At the HSE06 level, delta-Ga (r2SCAN-optimized geometry) shows a (ρ₀λ)_a, constant mean free path of 11.5 ×10⁻¹⁶ Ω m², a c-axis ρ₀λ figure of merit in the constant-mean-free-path approximation of 10.2 ×10⁻¹⁶ Ω m² and a ρ×λ figure of merit (constant mean free path, from the isotropic average of the conductivity tensor) of 11.0 ×10⁻¹⁶ Ω m². At the PBEsol level, Ni₅Ge₃ [C2/c, no. 15] (structure relaxed with r2SCAN, axes chosen so that a > b > c) shows a ρ×λ figure of merit (constant mean free path, from the isotropic average of the conductivity tensor) of 13.8 ×10⁻¹⁶ Ω m².